the Ca-Mg-In compound Ca3Mg3In2 (P-62m) was studied in PET-OMAD-S (machine-learned potential) (remark: without LO-TO splitting), where its highest optical phonon frequency at Γ equals 199 cm⁻¹.
Within DFT (r2SCAN), the Sc-Zr-Ru-Au compound ScZrRuAu (P4mm) (on the lattice of ScZrRuRh) is found to have a ρλ along the c-axis of 8.945 10⁻¹⁶ Ω m².